Computed values

monoclinic WMoS$_{3}$Se (space group Cm), nanosheet, 2L / GGA-PBE (remark: doubtful) / conduction band minimum below the vacuum level 4.4 eV
orthorhombic Sc$_{3}$Al$_{2}$N$_{5}$ (space group Immm), (010) facet, thickness t = 6.6 Å / GGA-PBE / conduction band minimum below the vacuum level 2.9 eV
CaCl2 (space group R-3m), sheet, 3 layers / LDA / conduction band minimum below the vacuum level 2.8 eV
rhombohedral SnPbSTe (space group R3m), (11$\bar{2}$0) facet, thickness t = 4.4 Å / r²SCAN / conduction band minimum below the vacuum level 3.3 eV
monoclinic HfSn$_{3}$Se$_{8}$ (space group P2/m), nanosheet, 2L / PBE+D3(BJ) / conduction band minimum below the vacuum level 5.7 eV
zincblende AlP (space group F$\bar{4}$3m), (110) facet, thickness t = 5.8 Å / PW91 / conduction band minimum below the vacuum level 5.2 eV
MgZnO$_{2}$, slab cut parallel to the (001) plane, parent-cubic {100} orientation, with a thickness of about 9 Å / vdW-DF2 / conduction band minimum below the vacuum level 3.4 eV
LaY3O6 (space group P3m1), (11-20) surface, 7.4 Å film / r2SCAN+rVV10 / conduction band minimum below the vacuum level 1.2 eV